DFT results

| Compound | Space group | Case | Theory | Remark | Result |
|---|---|---|---|---|---|
| gas-phase abstraction reaction of ZnCl₂ with CH₃ to give ZnCl and CH₃Cl | - | - | PW6B95-D3(BJ)//ωB97X-D3(BJ) | - | enthalpy change from reactants to products at 298 K 66.3 kJ/mol |
| PtGe | Pnma | slip by [010] on (101), between atomic planes 1.60 Å apart, axes b < a < c | LDA on r2SCAN geometries | not checked against measurements | γus (normal and lateral relaxation) 607 mJ/m² |
| C2H4 adsorbed on Si(100)-(2×1), with one Cl on each dimer atom | - | coverage 0.85 per nm², reacted: 2 of its C on 1 Si, inserted into a surface bond, and in the surface 1 Si-Si bond opened | ωB97M-V//r2SCAN+rVV10 | not checked against measurements; other products may be lower | reaction energy for chemisorption from the gas, with reaction at the surface (negative = exothermic) -0.81 eV |
| HF adsorbed on bare monoclinic ZrO2(001) | - | coverage 0.93 per nm², reacted: split into F (on Zr) and H (on O), 1 F-H bond opened | HSE06-D3//r2SCAN+rVV10 | not checked against measurements; the surface is metastable, as it has a lower form | reaction energy for chemisorption from the gas, with reaction at the surface (negative = exothermic) -3.05 eV |
| an adlayer of CN on Rh(211) | - | 1.07 nm² cell | rev-vdW-DF2 | - | eΦ at an adsorbate coverage of 0.9 per nm² 5.29 eV; mean atoms-in-molecules (Bader) net charge per adsorbate at 0.9 per square nanometre -0.72 e; eΦ at an adsorbate coverage of 2.8 per nm² 5.56 eV; mean atoms-in-molecules (Bader) net charge per adsorbate at 2.8 per square nanometre -0.71 e; eΦ at an adsorbate coverage of 3.7 per nm² 5.67 eV; mean atoms-in-molecules (Bader) net charge per adsorbate at 3.7 per square nanometre -0.68 e |
| short-circuited SrRuO₃/BaTiO₃/SrRuO₃ (001) capacitor with a tetragonal P4mm film and SrO-terminated electrodes | - | thickness 17 cation planes, terminated by TiO₂, in-plane biaxial strain -2%, SrRuO₃ in the cubic perovskite structure strained to match the ferroelectric, abrupt junctions, single-domain state | LDA on r2SCAN+rVV10 geometries | the same calculation in HSE06 missed its lab check; sensitive to spin; a band edge is near the Fermi level in r2SCAN+rVV10, so carriers may spill into the film | electron injection barrier at the electrode from which the polarization points away 1.00 eV; EC − EF at the interface that the polarisation points towards -0.10 eV; p-type Schottky barrier with polarisation pointing away from the interface 0.80 eV; Schottky barrier for holes ΦBp (P toward the contact) 1.90 eV |
| wurtzite ZnO with Mg on 50% of the cation sites | - | stress-free, one quasi-random Zn24Mg24O48 cell | DFT (LDA) | the same calculation in r2SCAN+rVV10 missed its lab check | ordinary component of the high-frequency dielectric tensor, E ⊥ c 3.68; ε∞,∥ 3.77 |
| WCl(g) + e⁻ → W(g) + Cl⁻(g) | - | - | B2GP-PLYP-D3(BJ)//ωB97X-D3(BJ) | not checked against measurements; a ground state's spin is unsure | Eth (thermochemical, 0 K) 0.82 eV |
| YVB₄ | Pbam | relaxed using the r2SCAN functional, c the shortest axis and b the longest | r2SCAN with spin–orbit coupling | - | Sharvin conductance per unit area through the (001) plane 0.206 ×10¹⁵ S/m²; Sharvin conductance per unit area through the (100) plane 0.120 ×10¹⁵ S/m²; Sharvin conductance per unit area through the (010) plane 0.170 ×10¹⁵ S/m²; Sharvin conductance per unit area through the (110) plane 0.137 ×10¹⁵ S/m²; Sharvin conductance per unit area through the (101) plane 0.190 ×10¹⁵ S/m²; Sharvin conductance per unit area through the (011) plane 0.205 ×10¹⁵ S/m² |
| Si₂Ge≡Si• defect at a HfO₂/SiO₂ dielectric on Si₀.₇₅Ge₀.₂₅(001) pseudomorphic to Si | - | 0.4 Å into the Si0.75Ge0.25 from interface 1, the upper (001) face of Si0.75Ge0.25 against SiO2, total charge 0, reaction: Si• + H2 → Si-H + H | DFT (r2SCAN) | one path at one site in one model; the released atom ends up bonded, not free; a higher saddle may be missing; the same calculation in HSE06 missed its lab check | ETS − E(DB⁰) − E(H₂, gas) 1.14 eV |
| dissociative (e,2e) reaction of gas-phase TiH₂Cl leading to neutral TiHCl and the H⁺ ion | - | - | B2GP-PLYP-D3(BJ)//ωB97X-D3(BJ) | not checked against measurements | Eth (thermochemical, 0 K) 16.02 eV |
| reaction Mo(N(CH3)2)4* → Mo(N(CH3)2)3* + N(CH3)2* on Mo(111) | - | - | rev-vdW-DF2 | - | d(Mo–N) at the transition state for the bond being cleaved 2.57 Å; abs(ν_imag) at the TS, rigid slab 88 cm^-1; net Bader charge of the adsorbate at the transition state -0.79 e; ΔE_ZPE‡ for the forward reaction -0.01 eV |
| the gas-phase protolysis Al(CH3)2Cl + HCl → Al(CH3)Cl2 + CH4 | - | - | PW6B95-D3(BJ)//ωB97X-D3(BJ) | - | enthalpy change from reactants to products at 298 K -160.0 kJ/mol |
| CH₃N(CH₂)CH₂C(CH₂)O on the (111) surface of copper | - | - | rev-vdW-DF2 | this method missed its lab check | energy of formation from CH₄(g), H₂O(g), NH₃(g) and H₂(g) 5.88 eV |
| InGaZnO₄ with an amorphous structure | - | reaction Ga-O + H2 → Ga-H + H-O of one molecule with one Ga-O bond, at one 1.89 Å bond between the attacked Ga (bonded to 5 O) and the leaving O (bonded to 2 Ga and 1 Zn, at 96° and 149° to the bond), selected for its low transition state | r2SCAN on r2SCAN+rVV10 geometries | the same calculation in r2SCAN+rVV10 missed its lab check on reaction energies; a learned potential made the glass; other bonds change too; the search is unsure in glasses with a metal; reducing the cations instead may be far more favourable; the attacked bond doesn't fully break | reaction energy relative to the gas-phase molecule and the pristine glass (negative = exothermic) 0.08 eV |
| an isolated pair of neutral He and Mn atoms | - | lowest electronic state found, relative to the separate atoms | scalar-relativistic LDA | not checked against measurements | pair interaction energy at an interatomic distance of 1.2 Å 4.525 eV; pair interaction energy at an interatomic distance of 1.3 Å 3.221 eV; pair interaction energy at an interatomic distance of 1.4 Å 2.170 eV; pair interaction energy at an interatomic distance of 1.5 Å 1.523 eV; pair interaction energy at an interatomic distance of 1.6 Å 1.117 eV; pair interaction energy at an interatomic distance of 1.8 Å 0.672 eV |
| cubic indium(III) phosphide | F4̄3m | carbon substitutional on phosphorus, Td configuration in charge state -1 | DFT (r2SCAN) | - | average C–In bond length (4 bonds of the defect C, 64-site supercell, single k-point) 2.231 Å; total spin magnetic moment 0 μ_B |
| amorphous phase of In-Ga-Zn-O with 2:2:1 cation stoichiometry | - | Ga atom (bonded to 4 O; 3.16 Å from the defect) at interstitial H (charge +1; as a hydroxyl; nearest metals Ga at 2.3 Å, Zn at 2.6 Å, Ga at 2.9 Å, In at 3.1 Å and Ga at 3.2 Å) | DFT (r2SCAN) | such values missed their lab check; a learned potential made the glass; includes a lasting rearrangement of the glass | ⁷¹Ga quadrupole coupling constant (C_Q) 19.9 MHz; η (EFG) 0.36 |
| NH₂/NH-terminated amorphous Si₃N₄ (4.3 NH₂/nm², 4.3 NH/nm²) | - | reaction C2H3O2* + H2O → AcOH + OH* at a full inhibitor layer of acetic acid (bound by AcOH + NH2* → C2H3O2* + NH3; 4.3 per nm²), slab cell with a surface area of 1.16 nm² | r2SCAN+rVV10 | this method missed its lab check on layers' densities and losses; its edge-sharing tetrahedra may be unusually reactive; one patch of a glass that a learned potential made; the slab has a lower form | energy change of reaction from isolated reactants to adsorbed products -0.94 eV; net reaction energy with reactants and products at infinite separation -0.06 eV; reaction energy for desorption of the gaseous product 0.88 eV |
| a-SiO₂ with a surface OH coverage of 4.1 per nm² | - | reaction O-H* + Mo(NtBu)2(NMe2)2 → O-Mo(NtBu)2(NMe2)* + HNMe2 (Mo(NtBu)2(NMe2)2 = bis(tert-butylimido)bis(dimethylamido)molybdenum) at a full inhibitor layer of butylphosphonic acid (bound by BuPO3H2 + OH* → PC4H10O3* + H2O; 3.4 per nm²), less one molecule per cell,, slab cell with a surface area of 1.45 nm² | ωB97M-V//r2SCAN+rVV10 | not checked against measurements; a lower path may exist; one patch of a glass that a learned potential made; the slab has a lower form | energy of the transition state with respect to the separated reactants -0.57 eV; activation energy from the adsorbed state 0.65 eV |
| AlN(101̄0) surface carrying 8.6 adsorbed hydrogen atoms per nm², with no adsorbates beforehand | - | A = 0.93 nm² per surface cell | HSE06//r2SCAN+rVV10 | - | vacuum level offset between the modified and unmodified surfaces (modified minus unmodified), referenced to the bulk-like region of the slab 0.85 eV |
| β-gallia | C2/m | fluorine substitutional on oxygen next to a nitrogen substitutional on oxygen, charge +1, spin 1/2, on the O site with 3 Ga at a mean 1.91 Å and the O site with 3 Ga at a mean 1.87 Å, about C1 symmetry, nucleus: N with 3 Ga at 1.89 to 1.93 Å, part of the defect and with the most spin | PBEsol on HSE06 geometries | - | a_iso(¹⁴N) 25.5 MHz; ¹⁴N dipolar HFCC A_dip (A∥ = A_iso + 2A_dip) 37.4 MHz; CQ(¹⁴N) 3.40 MHz; net unpaired spin inside the atomic Voronoi polyhedron 0.797 electrons |
| single gas-phase pair of neutral N and W atoms | - | lowest electronic state found, relative to the separated-atom limit | scalar-relativistic PBE0 | not checked against measurements | pair interaction energy at an interatomic distance of 0.2 Å 8165.3 eV; pair interaction energy at an interatomic distance of 0.25 Å 4984.7 eV; pair interaction energy at an interatomic distance of 0.3 Å 3243.7 eV; pair interaction energy at an interatomic distance of 0.35 Å 2176.4 eV; pair interaction energy at an interatomic distance of 0.4 Å 1498.8 eV; pair interaction energy at an interatomic distance of 0.45 Å 1061.8 eV |
| bare alpha-MoO₃(010) | - | ligand transfer O* + PCl3 → O-PCl2* + Cl*, which hands Cl to a top Mo atom (originally bonded to 6 O), A = 1.29 nm² per surface cell | rev-vdW-DF2//r2SCAN+rVV10 | not checked against measurements; a structure isn't fully relaxed; its electronic state is in doubt; the slab may be too thin | energy change from the separated reactants to the product 0.42 eV |